| Compound | Case | Functional | Calculated band gap [eV] |
|---|---|---|---|
| Ga4TeSeS2 | sheet | HSE06 hybrid DFT | 2.29 |